DFT results

[DFT-r2SCAN] triclinic La6CoRhIn2 [P-1]: mean Bader effective charge Q_B of La = 1.12 e, mean Bader effective charge Q_B of Co = -1.42 e, mean Bader effective charge Q_B of Rh = -1.57 e, mean Bader effective charge Q_B of In = -1.87 e
[r2SCAN+rVV10] monoclinic Ba4AgGaS6 [P21/c]: mean Bader effective charge Q_B of Ag = 0.29 e, mean Bader effective charge Q_B of Ba = 1.47 e, mean Bader effective charge Q_B of Ga = 1.25 e, mean Bader effective charge Q_B of S = -1.24 e
[r2SCAN+U+rVV10] triclinic FeVO4 [P-1]: mean Bader effective charge Q_B of Fe = 2.00 e, mean Bader effective charge Q_B of V = 2.30 e, mean Bader effective charge Q_B of O = -1.08 e
[DFT-r2SCAN] orthorhombic Sc4CCl6 [Pbam]: mean Bader effective charge Q_B of Sc = 1.74 e, mean Bader effective charge Q_B of C = -2.38 e, mean Bader effective charge Q_B of Cl = -0.76 e
[DFT-r2SCAN] tetragonal MgZr3 [P4/mmm]: mean Bader effective charge Q_B of Mg = 1.09 e, mean Bader effective charge Q_B of Zr = -0.36 e
[r2SCAN+rVV10] tetragonal Cs4U(SCN)8 [P4/n]: mean Bader effective charge Q_B of Cs = 0.87 e, mean Bader effective charge Q_B of U = 2.74 e, mean Bader effective charge Q_B of C = 0.48 e, mean Bader effective charge Q_B of N = -1.45 e, mean Bader effective charge Q_B of S = 0.20 e
[DFT-r2SCAN] tetragonal Sc4GeS3 [I4/mmm]: mean Bader effective charge Q_B of Sc = 1.64 e, mean Bader effective charge Q_B of Ge = -1.90 e, mean Bader effective charge Q_B of S = -1.56 e
[DFT-r2SCAN] rhombohedral Zr6RhPt [R-3]: mean Bader effective charge Q_B of Zr = 0.82 e, mean Bader effective charge Q_B of Rh = -2.28 e, mean Bader effective charge Q_B of Pt = -2.61 e
[DFT-r2SCAN] LaRuCu [Imma]: mean Bader effective charge Q_B of La = 1.20 e, mean Bader effective charge Q_B of Ru = -0.81 e, mean Bader effective charge Q_B of Cu = -0.39 e
[DFT-r2SCAN] Fe4Pd15Sn [P4/mmm]: mean Bader effective charge Q_B of Fe = 0.85 e, mean Bader effective charge Q_B of Pd = -0.28 e, mean Bader effective charge Q_B of Sn = 0.87 e
[DFT-r2SCAN] orthorhombic Ti4Mo3Zn [Pmmm]: mean Bader effective charge Q_B of Ti = 1.10 e, mean Bader effective charge Q_B of Mo = -1.15 e, mean Bader effective charge Q_B of Zn = -0.97 e
[DFT-r2SCAN] orthorhombic ScSn [Cmcm]: mean Bader effective charge Q_B of Sc = 1.44 e, mean Bader effective charge Q_B of Sn = -1.44 e
[DFT-r2SCAN] hexagonal LaPdAl [P-62m]: mean Bader effective charge Q_B of La = 1.37 e, mean Bader effective charge Q_B of Pd = -1.86 e, mean Bader effective charge Q_B of Al = 0.48 e
[DFT-r2SCAN] rhombohedral BaRh2Cu [R3m]: mean Bader effective charge Q_B of Ba = 1.27 e, mean Bader effective charge Q_B of Rh = -0.56 e, mean Bader effective charge Q_B of Cu = -0.15 e
[r2SCAN+U+rVV10] monoclinic TlMgVBr6 [C2]: mean Bader effective charge Q_B of Tl = 0.73 e, mean Bader effective charge Q_B of Mg = 1.71 e, mean Bader effective charge Q_B of V = 1.64 e, mean Bader effective charge Q_B of Br = -0.68 e
[DFT-r2SCAN] tetragonal Zr3Fe2Pd [P4/mmm]: mean Bader effective charge Q_B of Zr = 1.30 e, mean Bader effective charge Q_B of Fe = -1.24 e, mean Bader effective charge Q_B of Pd = -1.41 e